Simulation summary

Crystal  Symmetry  Case  Method  Remark  Result  measured
ordered MoTe1.5Se0.5  P3m1  -  HSE06  -  theoretical band-gap energy 1.0 eV  -
Y3CuO5  P2_1/m  -  PET-MAD, harmonic, on a structure that the potential relaxed and DFT didn't  -  frequency of the softest zone-centre optic mode with a machine-learning interatomic potential (negative when imaginary) 13 cm^-1; highest Γ-point phonon frequency without LO-TO splitting (machine-learning potential) 732 cm^-1; lowest cell-doubling zone-boundary phonon frequency (MLIP, imaginary modes shown as negative) 6 cm^-1; frequency of the most unstable phonon mode with a machine-learned interatomic potential (negative, or 0 if all modes are stable) 0 cm^-1; MLIP maximum phonon frequency 732 cm^-1; ⟨ωph⟩ (ML potential) 309 cm^-1  -
Co7Al  Im-3m  compare: mixture  RPBE against the same mixture relaxed again  -  RPBE formation energy with respect to the mixture of competing phases 78 meV/atom  -
Pb2Ta2O7  Cmc21  no spin  r²SCAN  -  E_form -2.5 eV per atom  -
Ba8Mo8O23  P4/mmm  -  r²SCAN  the magnetic order is undecided  largest site-resolved magnetic moment 0.91 μ_B; magnetisation μ0M 0.00 T; absolute spin polarisation at the Fermi level 0.00 %  -
Hf7S9  Cm  -  r²SCAN+rVV10  -  V/N 19 Å³ per atom  -
β-copper(I) iodide  P-3m1  -  r²SCAN+rVV10  -  E_form -0.2 eV per atom  CuI (F-43m): formation enthalpy = -67.8 kJ/mol, or -0.351 eV/atom (298.15 K)
LiGa6As9  F-43m  -  r²SCAN  -  E_form -0.3 eV per atom  -